SevenNet-0 (machine-learned potential) run on rhombohedral Ca4Co3Ir3Pb2 (space group R-3m), +2% biaxial strain in the (0001) plane finished: strain energy per atom = 7.359 meV atom⁻¹, half-trace of the in-plane stress tensor (compression negative) = 2.918 GPa
PET-OMAD-S (machine-learned potential) run on NbNi2Al8 (space group Immm), +4.5% biaxial strain in the (100) plane, other dimensions held finished: strain energy per atom = 42.98 meV atom⁻¹, half-trace of the in-plane stress tensor (compression negative) = 9.430 GPa
PBEsol run on rhombohedral Pb6CdSTe6 (space group R3m), -0.5% biaxial strain in the (0001) plane finished: strain energy per atom = 0.336 meV atom⁻¹, half-trace of the in-plane stress tensor (compression negative) = -0.324 GPa
PBEsol run on Co3Pt (space group I4/mmm), -3% uniaxial strain along [001] finished: strain energy per atom = 6.345 meV atom⁻¹, tension-positive uniaxial stress = -5.735 GPa
EAM (force field) run on tetragonal AgCo4 (space group I4/m), +3% biaxial strain in the (001) plane finished: strain energy per atom = 3.802 meV atom⁻¹, half-trace of the in-plane stress tensor (compression negative) = 1.258 GPa
vdW-DF2 run on B6PBi3Sb2 (space group P3m1), +2.4% uniaxial strain along [1-100] finished: strain energy per atom = 4.672 meV atom⁻¹, tension-positive uniaxial stress = 3.153 GPa
PBEsol run on rhombohedral ordered Mg0.25Cd0.25Zn0.5O (space group R3m), +2% uniaxial strain along [0001] finished: strain energy per atom = 2.450 meV atom⁻¹, tension-positive uniaxial stress = 3.473 GPa
SevenNet-0 (machine-learned potential) run on hexagonal SrAg4Zn (space group P-6m2), +1% biaxial strain in the (0001) plane finished: strain energy per atom = 0.966 meV atom⁻¹, half-trace of the in-plane stress tensor (compression negative) = 0.699 GPa
r2SCAN run on ZnPo (space group P63mc), +3% biaxial strain in the (0001) plane, other dimensions held finished: strain energy per atom = 16.64 meV atom⁻¹, half-trace of the in-plane stress tensor (compression negative) = 2.571 GPa
PBEsol run on B8 barium monoxide, -3% biaxial strain in the (10-10) plane, other dimensions held finished: strain energy per atom = 22.53 meV atom⁻¹, half-trace of the in-plane stress tensor (compression negative) = -6.173 GPa
SevenNet-l3i5 (machine-learned potential) run on rhombohedral cesium hexafluoroosmate(V) (CsOsF6) (space group R-3m), -0.5% uniaxial strain along [1-100] finished: strain energy per atom = 0.045 meV atom⁻¹, tension-positive uniaxial stress = -0.143 GPa
PET-OMat-S (machine-learned potential) run on hexagonal vanadium disilicide, -1% uniaxial strain along [0001] finished: strain energy per atom = 1.475 meV atom⁻¹, tension-positive uniaxial stress = -3.755 GPa